Simulation summary

| crystal | case | functional | remark | result |
|---|---|---|---|---|
| metal-insulator-metal stack (amorphous HfO2, W(110) electrodes, O excess of 6.2 atoms/nm²) | model's only Hf atom bonded to five O in the amorphous HfO2 in a stack | PBEsol on r2SCAN geometries | atoms' shifts narrowly missed their lab check; one small model of the interface; the stack has a lower, rebuilt form; the shift's zero is unsure by a few tenths of an eV; the frozen core made Hf's shifts 21% too large in test molecules | initial-state Hf 4f binding-energy shift (relative to the mean line 3 to 5.5 Å from the metal in the amorphous HfO2) 0.01 eV |
| monoclinic HfO2(010) between Mo(110) electrodes | model's only Hf atom bonded to six O and one Mo in the monoclinic HfO2(010) in a stack | PBEsol on r2SCAN geometries | atoms' shifts narrowly missed their lab check; one small model of the interface; the shift's zero is unsure by a few tenths of an eV; the frozen core made Hf's shifts 21% too large in test molecules | initial-state Hf 4f binding-energy shift (relative to the mean line 3 to 5.5 Å from the metal in the monoclinic HfO2(010)) -0.46 eV |
| bilayer of a-HfO2 on top of a-In3GaZn2O8 | model's only Hf atom bonded to five O in the amorphous HfO2 in a stack | PBEsol on HSE06 geometries | atoms' shifts narrowly missed their lab check; one small model of the interface; the frozen core made Hf's shifts 21% too large in test molecules | initial-state Hf 4f BE shift vs. the mean BE inside a-HfO2 -0.32 eV |
| monoclinic HfO2(001) between TaN(001) electrodes | model's only Hf atom bonded to five O and one Ta in the monoclinic HfO2(001) in a stack | PBEsol on r2SCAN geometries | atoms' shifts narrowly missed their lab check; one small model of the interface; the stack has a lower, rebuilt form; the shift's zero is unsure by a few tenths of an eV; the frozen core made Hf's shifts 21% too large in test molecules | initial-state Hf 4f binding-energy shift (relative to the mean line 3 to 5.5 Å from the metal in the monoclinic HfO2(001)) 0.41 eV |